Formula  Symmetry  Method  Remark  Hole conductivity effective mass (directional harmonic mean) [m₀]
MoSSe  Cm  GFN1-xTB (tight binding)  doubtful: it relaxed to a cell whose proportions differ from the given one's by over 8%  1.266
Bi<sub>4</sub>NO<sub>4</sub>Cl  C2/m  LDA  -  0.798